* orthorhombic ScB7N8 (Pmm2): PBE+D3(BJ) density of states N(E) averaged over approximately EF ± 0.4 eV 0.093 states/eV per atom
* orthorhombic WSnSe4 (Pmn2_1), at 2 GPa: rev-vdW-DF2 density of states N(E) averaged over approximately EF ± 0.4 eV 0.429 states/eV per atom
* simple cubic Sn: AM05+SOC density of states N(E) averaged over approximately EF ± 0.4 eV 0.552 states/eV per atom
* HfMoCN (P-6): r2SCAN density of states N(E) averaged over approximately EF ± 0.4 eV 0.290 states/eV per atom
* tetragonal V2AgO4 (I4_1/amd), no spin: r2SCAN (remark: doubtful) density of states N(E) averaged over approximately EF ± 0.4 eV 0.992 states/eV per atom
* trigonal ordered TaReSe0.5Te3.5 (P3m1), at 1.5 GPa: optB88-vdW density of states N(E) averaged over approximately EF ± 0.4 eV 0.695 states/eV per atom
* La3TiAl2O9 (P4/mmm): WC density of states N(E) averaged over approximately EF ± 0.4 eV 0.197 states/eV per atom, DOS spin polarization near EF 25.86 %, max. atomic spin moment ms 0.395 μB
* orthorhombic Fe3Co4PtPd4 (Pmm2), -0.75% biaxial strain in the (010) plane: vdW-DF2 density of states N(E) averaged over approximately EF ± 0.4 eV 0.788 states/eV per atom, DOS spin polarization near EF -59.97 %, max. atomic spin moment ms 2.929 μB
* rhombohedral ordered CoGe0.625Si0.375 (R3): PBE density of states N(E) averaged over approximately EF ± 0.4 eV 0.468 states/eV per atom
* CaNi4O8 (R-3m): optB86b-vdW density of states N(E) averaged over approximately EF ± 0.4 eV 0.516 states/eV per atom, DOS spin polarization near EF 38.41 %, max. atomic spin moment ms 1.284 μB
* monoclinic ordered NiGe0.125Si0.875 (Pm): SCAN density of states N(E) averaged over approximately EF ± 0.4 eV 0.264 states/eV per atom
* Ge2Sn (P3m1): PBE density of states N(E) averaged over approximately EF ± 0.4 eV 0.142 states/eV per atom
* α-Ti3C2Si, +1.6% biaxial strain in the (0001) plane: PBEsol density of states N(E) averaged over approximately EF ± 0.4 eV 0.305 states/eV per atom, E(ε) − E(0) 7.451 meV per atom, direction-averaged in-plane stress σip (positive for tension) 6.313 GPa
* orthorhombic NbRu3O8 (Cmmm), +2% biaxial strain in the (100) plane: PBE density of states N(E) averaged over approximately EF ± 0.4 eV 0.564 states/eV per atom, direction-averaged in-plane stress σip (positive for tension) 8.894 GPa
* ZrTi3N4 (Imma): PBEsol density of states N(E) averaged over approximately EF ± 0.4 eV 0.417 states/eV per atom, energy difference ΔE with respect to the P4/mmm ordered configuration 0.165 meV per atom
* trigonal Ta4WN4Cl4 (P3m1), at 2 GPa: vdW-DF-cx density of states N(E) averaged over approximately EF ± 0.4 eV 0.518 states/eV per atom
* TiCo6Ge3Si3 (P-6m2), at 6 GPa: PBEsol density of states N(E) averaged over approximately EF ± 0.4 eV 0.705 states/eV per atom, DOS spin polarization near EF -0.75 %, max. atomic spin moment ms 0.241 μB
* tetragonal Ba3ZrTi2S9 (P4mm): PBEsol density of states N(E) averaged over approximately EF ± 0.4 eV 0.164 states/eV per atom
* tetragonal ordered Cd0.5Mg0.5Te (P4/mmm): PBE (remark: doubtful) density of states N(E) averaged over approximately EF ± 0.4 eV 0.212 states/eV per atom
* filled skutterudite LaOs4Sb12, at 8 GPa: LDA (remark: doubtful) density of states N(E) averaged over approximately EF ± 0.4 eV 0.308 states/eV per atom
* orthorhombic MoSnO4 (Cmmm), +3.6% shear strain between [010] and [100]: PBE density of states N(E) averaged over approximately EF ± 0.4 eV 0.407 states/eV per atom, max. atomic spin moment ms 1.469 μB, E(ε) − E(0) 2.059 meV per atom, shear stress 1.447 GPa
* L10 MnPt: PBEsol density of states N(E) averaged over approximately EF ± 0.4 eV 0.611 states/eV per atom, max. atomic spin moment ms 3.351 μB [observed: ordered moment = 4.3 μB (for Mn, neutron diffraction)]
* cubic Fe3O4 (F-43m): LDA+U density of states N(E) averaged over approximately EF ± 0.4 eV 0.333 states/eV per atom, DOS spin polarization near EF -99.56 %, max. atomic spin moment ms 4.017 μB [observed: Fe3O4 (Fd-3m): ordered moment = 3.82 μB (single crystal, for Fe, 298 K, A (tetrahedral) site, 1.2% Ti, room temperature uncertain)]
* tetragonal MnFe2Ni9 (P4/mmm), +3% biaxial strain in the (110) plane: revPBE density of states N(E) averaged over approximately EF ± 0.4 eV 0.803 states/eV per atom, DOS spin polarization near EF -40.16 %, max. atomic spin moment ms 3.279 μB